Computed values

When Po4S5O3 (space group P-43m) is calculated with LDA (remark: doubtful: it includes the strain energy of another functional's geometry), the enthalpy of mixing ΔH_mix from the Fm-3m end members PoO2 and PoS2 is 306.3 meV per atom.